With HSE06, we obtain for a thin film exposing the (010) face of Ca-Pt-Ag compound Ca6Pt5Ag (about 7 Å thick ({110} on the underlying cubic axes), with Mg for the outermost Ca) (remark: doubtful) an electron work function of 4.23 eV.

With HSE06, we obtain for the (110) facet of Ti-Nb compound TiNb (P4/mmm) (14.5 Å film) an electron work function of 4.73 eV.

Calculations on the (001) facet of W-Pd compound WPd4 (I4/m) (5.7 Å film) with LDA yield an electron work function of 5.07 eV.

Calculations on the (100) facet of Ni-Bi compound NiBi (Cmcm) (5.5 Å film) with MS-PBEl yield an electron work function of 4.08 eV.

With rVV10, we obtain for an isolated sheet of Ni3GeTe2 (P63/mmc) (1 layer) an electron work function of 4.47 eV.

With AM05, we obtain for the (11-20) surface of Hf2NbMoC4 (R3m) (6.4 Å film) an electron work function of 3.41 eV.

With HSE06, we obtain for the (10-11) facet of Mg-Y-Cu compound Mg4YCu2 (R-3m) (4.1 Å film) an electron work function of 3.45 eV.

With LDA, we obtain for the (100) surface of Zr2Al3 (Fdd2) (9.6 Å film) an electron work function of 4.08 eV.

With r²SCAN, we obtain for the (101) facet of Ca-La-Zn compound CaLa4Zn5 (P4/mmm) (10.8 Å film) an electron work function of 3.08 eV.

Calculations on the (010) surface of RhPt2Ge4 (C2/m) (8.4 Å film) with vdW-DF2 yield an electron work function of 4.76 eV.

With r²SCAN, we obtain for the (110) facet of Mg-La compound Mg8La (I4/mmm) (6.8 Å film) an electron work function of 3.44 eV.

Calculations on the (010) facet of Pd-Au compound Pd3Au4 (Immm) (9.8 Å film) with HSE06 yield an electron work function of 5.12 eV.